Simulation summary

1. TaPd (P4/nmm, tetragonal), yttrium on the palladium site, 1 in 16: r2SCAN+SOC average DOS within approximately ±0.4 eV of the Fermi level 0.659 states/eV per atom
2. ZrTiSe4 (P2/m): DFT (LDA) average DOS within approximately ±0.4 eV of the Fermi level 0.293 states/eV per atom
3. ZrTiNi₂Ge₄ (P4mm, tetragonal), arsenic on the germanium site (site 1 of 3), 1 in 16: BEEF-vdW average DOS within approximately ±0.4 eV of the Fermi level 0.687 states/eV per atom
4. V₂PdAgS₄ (P-3m1, trigonal), neutral palladium-on-silver antisite defect, 32-atom cell: optB88-vdW average DOS within approximately ±0.4 eV of the Fermi level 0.503 states/eV per atom
5. Hf₂Zr₃Sb₃ (P6₃/mcm, hexagonal), neutral zirconium-on-hafnium antisite defect, 32-atom cell: MS-PBEl average DOS within approximately ±0.4 eV of the Fermi level 0.820 states/eV per atom
6. Sc3Cu3SiGe2 (P31m), Zn substituting for Cu, 1 in 9: r2SCAN+SOC average DOS within approximately ±0.4 eV of the Fermi level 0.242 states/eV per atom
7. Hf₄GaAsN₂ (P-6m2, hexagonal), neutral gallium-on-hafnium antisite defect (site 1 of 2), 32-atom cell: DFT (r2SCAN) average DOS within approximately ±0.4 eV of the Fermi level 0.303 states/eV per atom
8. La₄Cu₃Bi₈ (P-4m2, tetragonal): DFT (PBEsol) average DOS within approximately ±0.4 eV of the Fermi level 0.411 states/eV per atom
9. BaCaAg2Zn2 (C2/m), Sr substituting for Ca, 1 in 4: DFT (PBEsol) (remark: doubtful: it relaxed to a cell whose proportions differ from the given one's by over 8%) average DOS within approximately ±0.4 eV of the Fermi level 0.627 states/eV per atom
10. Ag₇In₂Sn (Cm, monoclinic): DFT (PBEsol) average DOS within approximately ±0.4 eV of the Fermi level 0.288 states/eV per atom, maximum phonon frequency at Γ (simulation cell) 150.9 cm⁻¹
11. dhcp iron monohydride (P6₃/mmc, hexagonal): DFT (PBEsol) average DOS within approximately ±0.4 eV of the Fermi level 0.649 states/eV per atom, spin polarization near the Fermi level -2.38 %, largest local magnetic moment (spin contribution) 1.940 μ_B
12. Hf2Ni3CuAl2 (P3m1): DFT (r2SCAN) average DOS within approximately ±0.4 eV of the Fermi level 0.452 states/eV per atom